Computed values

rhombohedral PdRhSe3 (R-3), Sc_Rh defect, 1 in every 6 substituted; r2SCAN+SOC (remark: doubtful: it includes the strain energy of another functional's geometry); substitution energy: -2.70 eV
rhombohedral BaCa2Mg2Sn2 (R-3m), Ag_Mg defect, 1 in every 8 substituted; PET-OMAD-S (machine-learned potential); substitution energy: -0.30 eV